With DFT-PBEsol, we obtain for the step edge parallel to [-12-10] between (10-10) terraces of Ru (ruthenium) (space group P6_3/mmc, no. 194) (single-height step modelled by the stepped (40-41) surface without reconstruction, terraces 16.9 Å across ending in two closely spaced planes, edge termination most favoured by PBEsol, whose most undercoordinated atom is 8-coordinate Ru) (remark: the same calculation in r2SCAN+rVV10 missed its lab check) a step formation energy per period of 262 meV and a step formation energy per length of 97.4 meV/Å.